First-principles data

DFT-r2SCAN predicts that Zr₂Ti₂CN₃ (space group R3m, No. 160) (-1.2% [0001] uniaxial strain) has an electronic DOS in a window of about ±0.2 eV centered on the Fermi energy of 0.342 states/eV per atom, an E_strain of 2.060 meV per atom and a uniaxial normal stress (compression negative) of -4.768 GPa.